| formula | space group | method | result |
|---|---|---|---|
| IrNaRb2Br6 | P-3m1 | r²SCAN+rVV10 | elastic constant (C11) 33.8 GPa; elastic constant (C12) 10.2 GPa; elastic constant (C13) 3.0 GPa; elastic constant (C33) 18.1 GPa; elastic constant (C44) 1.6 GPa; elastic constant (C14) 1.5 GPa |
| CaHfTiIr2 | I-4m2 | r2SCAN | unscreened plasma energy of free electrons 3.41 eV; least unscreened plasma energy over polarisations 3.12 eV; lowest plasmon 11.03 eV; sunlight absorbed by an opaque piece 51 %; daylight through a 10 nm film 31 %; width of hyperbolic range 0.00 eV |
| C13H7F4N | P2_1 | r²SCAN+rVV10 | mean Bader charge (C) 0.26 e; mean Bader charge (H) 0.10 e; mean Bader charge (N) -1.27 e; mean Bader charge (F) -0.69 e |
| Ag3Cs2Br5 | C2/m | r²SCAN+rVV10 | electron effective mass 0.38 m_e |
| Ca2Rh5B4 | Fmmm | r2SCAN | elastic constant (C11) 339 GPa; elastic constant (C12) 88.5 GPa; elastic constant (C13) 91.0 GPa; elastic constant (C22) 254 GPa; elastic constant (C23) 119 GPa; elastic constant (C33) 368 GPa |
| KBa2F6 | Immm | HSE06 | calculated gap of one spin 8.90 eV |
| Hf12In3Bi | P4/mmm | r2SCAN | states at Fermi level with spin-orbit coupling 0.65 per eV per atom |
| Cu5Sc | P6/mmm | r2SCAN | formation energy -0.13 eV/atom |
| NbTiAs | Pmmn | r2SCAN | absorption of a small sphere in water (400 to 700 nm) 12 μm²/μm³; absorption of a small sphere in water (700 to 1350 nm) 4.7 μm²/μm³ |
| ZnAgCaGe2 | I-4m2 | r2SCAN | field gradient Vzz (Ca) 0.62 ×10²¹ V/m²; field gradient's asymmetry (Ca) 0.00; quadrupole coupling size (Ca) 0.607 MHz; highest NQR line (Ca) 0.130 MHz; field gradient Vzz (Ag) -4.21 ×10²¹ V/m²; field gradient's asymmetry (Ag) 0.00 |
| RuV8 | I4/mmm | r2SCAN | electrons per atom (filled shells, V 3d) 4.0; band centre from the Fermi level (filled shells, V 3d) -1.46 eV; electrons per atom (filled shells, Ru 4d) 7.3; band centre from the Fermi level (filled shells, Ru 4d) -3.11 eV |
| Al3RuSc10 | P6_3/mmc | r2SCAN | electrons per atom (filled shells, Sc 3d) 1.8; band centre from the Fermi level (filled shells, Sc 3d) -1.23 eV; electrons per atom (filled shells, Ru 4d) 7.6; band centre from the Fermi level (filled shells, Ru 4d) -2.50 eV; electrons per atom (filled shells, Al 3p) 2.7; band centre from the Fermi level (filled shells, Al 3p) -2.13 eV |
| NdCu9Al2 | I41/amd | r2SCAN | reflectance (450 nm) 56 %; reflectance (550 nm) 60 %; reflectance (633 nm) 73 %; reflectance (650 nm) 75 % |
| AlIn2Mg | I-4m2 | r2SCAN | states at the Fermi level 0.38 per eV per atom |
| Ti2ZrMgN | P4/mmm | r2SCAN | field gradient Vzz (Mg) 0.24 ×10²¹ V/m²; field gradient's asymmetry (Mg) 0.00; quadrupole coupling size (Mg) 1.16 MHz; highest NQR line (Mg) 0.349 MHz; field gradient Vzz (Zr) -11.5 ×10²¹ V/m²; field gradient's asymmetry (Zr) 0.00 |
| Ag2In3Sn4 | C2/m | r2SCAN | reflectance (450 nm) 79 %; reflectance (550 nm) 80 %; reflectance (633 nm) 80 %; reflectance (650 nm) 80 % |